Within CCSD(T) with measured sublimation enthalpies, solid molybdenum formation via MoBr4(g) + 4/3 SiH3CH3(g) → Mo(s) + 4/3 SiBr3CH3(g) + 2 H2(g) is found to have a reaction enthalpy at 298 K of -3.48 eV.